## Pd5Mg3 (space group Pbam)
PBE results
density of states within about 0.4 eV of the Fermi level: 0.330 states/eV per atom

## Fe (iron) (space group I4/mmm)
PBEsol results
density of states within about 0.4 eV of the Fermi level: 1.321 states/eV per atom
largest spin moment on one atom: 1.300 μB
measured: Fe (γ, Fm-3m): ordered moment = 0.7 μB (for Fe, neutron diffraction)

## Ni3Sb2PBr (space group C2)
LDA results
density of states within about 0.4 eV of the Fermi level: 0.530 states/eV per atom

## ZrSi (zirconium monosilicide) (space group Cmmm), started as Pmm2
revPBE results
density of states within about 0.4 eV of the Fermi level: 0.523 states/eV per atom
energy relative to the Cmmm structure: 0.25 meV/atom

## Sn5CdO6 (space group Pmm2)
r2SCAN+D3(BJ) results
remark: doubtful
density of states within about 0.4 eV of the Fermi level: 0.110 states/eV per atom

## TiMo3S4Se4 (space group Pm)
vdW-DF-cx results
density of states within about 0.4 eV of the Fermi level: 0.295 states/eV per atom

## InB5N4P2 (space group Amm2)
r2SCAN+D3(BJ) results
density of states within about 0.4 eV of the Fermi level: 0.118 states/eV per atom

## CuSiN2 (space group Pna21), at 2.5 GPa
PBE results
density of states within about 0.4 eV of the Fermi level: 0.616 states/eV per atom
spin polarisation near the Fermi level: -30.65 %
largest spin moment on one atom: 0.419 μB

## Zr2TiMoS8 (space group P2/m)
rev-vdW-DF2 results
density of states within about 0.4 eV of the Fermi level: 0.404 states/eV per atom

## ordered W0.5Mo0.5SeTe (space group P21/m), +0.8% biaxial strain in the (001) plane
PBE results
density of states within about 0.4 eV of the Fermi level: 0.315 states/eV per atom

## Ti2NbCo8Cu (space group Pmm2)
r2SCAN results
density of states within about 0.4 eV of the Fermi level: 1.279 states/eV per atom

## W2Mo5N7 (space group P-6m2), +2% biaxial strain in the (0001) plane
PBEsol results
density of states within about 0.4 eV of the Fermi level: 0.566 states/eV per atom
energy relative to the unstrained cell: 16.97 meV/atom
mean in-plane stress, positive in tension: 13.28 GPa